Formula & Case & Method & Remark & ¹⁷O isotropic hyperfine coupling constant [MHz] & ¹⁷O hyperfine principal value (smallest in magnitude) [MHz] & Intermediate-magnitude principal value of the ¹⁷O hyperfine tensor [MHz] & Oxygen-17 principal hyperfine parameter A of largest magnitude [MHz] \\
\hline
low-density non-crystalline InGaZnO$_{4}$ (mass density 4.75 g/cm³) & O atom (neighbours Ga at 1.87 Å (which has 4 O), In at 2.11 Å (4 O), In at 2.13 Å (5 O); 3.18 Å from the defect) at an O vacancy (charge +1; the missing O was bonded to 3 In and 1 Ga; nearest metals In at 2.0 Å, In at 2.3 Å, In at 2.5 Å, Ga at 2.7 Å and Zn at 3.5 Å) & LAK on r²SCAN geometries & not checked against measurements; a learned potential made the glass; this form is never the stable one in HSE06 & -40.0 & -28.1 & -28.6 & -63.3 \\